Compound & Space group & Functional & Elastic-constant Debye temperature TD [K] \\
\hline
ordered In0.5Al0.5Sb & #156 & DFT (PBEsol) & 231.6 \\
ordered Si0.5Ge0.5 & #44 & Tersoff (force field) & 447.9 \\
In4PAs2Sb & Cm & PET-MAD-S 1.6+D3(BJ) (machine-learned potential) & 228.2 \\
ordered Sn0.2Si0.3Ge0.5 & #160 & PET-OMAD-S (machine-learned potential) & 292.1 \\